When neutral antisite In on the Ga sublattice (8-fold site) in intermetallic SrIn4Ga3 in P4/mmm (32-atom cell, from the pure elements) is calculated with BEEF-vdW (remark: doubtful: it includes the strain energy of another functional's geometry), the defect formation energy is 0.49 eV. We ran optB88-vdW on a neutral H interstitial defect in ordered Sn0.5Ge0.5O in P4/nmm (32-atom cell, from the pure elements) (remark: doubtful: it includes the strain energy of another functional's geometry) and found that its defect formation energy is 1.32 eV. When a neutral Cd vacancy defect (site 2 of 2) in Cd3S2Se in Immm (30-atom cell, from the pure elements) is calculated with GGA-PBEsol, the defect formation energy is 2.29 eV. We ran HSE on neutral antisite La on the Al sublattice in intermetallic La2Cu3Al in P63/mmc (36-atom cell, from the pure elements) (remark: doubtful: it includes the strain energy of another functional's geometry) and found that its defect formation energy is 3.23 eV. When a neutral H interstitial in Ti2NbRuAl4 in Pmmm (32-atom cell, from the pure elements) is calculated with GGA-PBEsol, the defect formation energy is -0.01 eV. When a neutral Se vacancy defect in MoSeTe in P63mc (24-atom cell, from the pure elements) is calculated with rev-vdW-DF2, the defect formation energy is 3.30 eV. We ran PET-MAD-S 1.6 (machine-learned potential) on a neutral Al-on-Cu antisite in RuCuAl4 in P4/mmm (under +0.75% of biaxial strain in the (001) plane, 24-atom cell, from the pure elements) and found that its defect formation energy is 0.83 eV. We ran r²SCAN+rVV10 on a neutral In interstitial in InGaAl3P5 in Cm (30-atom cell, from the pure elements) (remark: doubtful: it includes the strain energy of another functional's geometry) and found that its defect formation energy is 4.72 eV. We ran GGA-PBEsol on a neutral Mo vacancy defect (site 1 of 2) in Ta3Nb2Mo2P7 (tantalum niobium molybdenum phosphide) in P3m1 (42-atom cell, from the pure elements) and found that its defect formation energy is 3.40 eV. When a neutral La vacancy defect in MgLa3O (magnesium lanthanum oxide) in Pm-3m (40-atom cell, from the pure elements) is calculated with HSE (remark: doubtful: it includes the strain energy of another functional's geometry), the defect formation energy is 1.63 eV. We ran GGA-PBEsol on a neutral Y interstitial in Y3AlO6 in R-3 (40-atom cell, from the pure elements) and found that its defect formation energy is 5.15 eV. When a neutral Ni vacancy (site 3 of 3) in Ru3PtNi3Ge4 in P3m1 (33-atom cell, from the pure elements) is calculated with HSE (remark: doubtful: it includes the strain energy of another functional's geometry), the defect formation energy is 0.41 eV. When a neutral Sn vacancy defect (next to 4 S and 2 Se) in ordered SnS0.75SeTe0.25 in Pm (24-atom cell, from the pure elements) is calculated with LDA (remark: doubtful: it includes the strain energy of another functional's geometry), the defect formation energy is 3.93 eV. We ran HSE on neutral antisite Si on the Ge sublattice (next to 2 Ge and 2 Si) in ordered Ge2.5Si4.5C in Pm (32-atom cell, from the pure elements) (remark: doubtful: it includes the strain energy of another functional's geometry) and found that its defect formation energy is -0.17 eV. When neutral antisite Sn on the Pb sublattice (site 1 of 2) in Pb4SnS5 (lead tin sulfide) in C2/m (30-atom cell, from the pure elements) is calculated with SCAN+rVV10 (remark: doubtful: it includes the strain energy of another functional's geometry), the defect formation energy is 0.48 eV. We ran HSE on the neutral Sr self-interstitial in SrCuGe (strontium copper germanide) in P63/mmc (24-atom cell, from the pure elements) (remark: doubtful: it includes the strain energy of another functional's geometry) and found that its defect formation energy is 3.03 eV. When a neutral V-on-Pd antisite (site 1 of 4) in Hf2VPd9 in P4/mmm (24-atom cell, from the pure elements) is calculated with PET-OMat-S (machine-learned potential), the defect formation energy is 0.75 eV. When a neutral H interstitial defect in Nb5B2As in Fmmm (32-atom cell, from the pure elements) is calculated with PET-OMat-S (machine-learned potential), the defect formation energy is -0.50 eV. When a neutral Pd vacancy (site 1 of 3) in Sr2Pd4Zn3Al in P-4m2 (30-atom cell, from the pure elements) is calculated with r²SCAN+rVV10, the defect formation energy is 1.59 eV. We ran r²SCAN on a neutral H interstitial defect in ordered Y3Sc0.5Ga0.5N4 in R-3m (48-atom cell, from the pure elements) and found that its defect formation energy is 0.38 eV. When a neutral Se vacancy (6-fold site) in Sb6Se4Te5 in P-1 (30-atom cell, from the pure elements) is calculated with MS-PBEl (remark: doubtful: it includes the strain energy of another functional's geometry), the defect formation energy is 1.63 eV. When neutral antisite Ca on the Zr sublattice in CaY2ZrAs4 (calcium yttrium zirconium arsenide) in P2/m (32-atom cell, from the pure elements) is calculated with SOGGA (remark: doubtful: it includes the strain energy of another functional's geometry), the defect formation energy is 0.75 eV. We ran SevenNet-0 (machine-learned potential) on a neutral Ba vacancy (site 2 of 2) in BaO2 in Cmce (24-atom cell, O-rich) and found that its defect formation energy is 0.17 eV. When a neutral Ti-on-Ge antisite in Ti5Ge2Si in Fmmm (32-atom cell, from the pure elements) is calculated with GGA-PBEsol, the defect formation energy is 2.32 eV.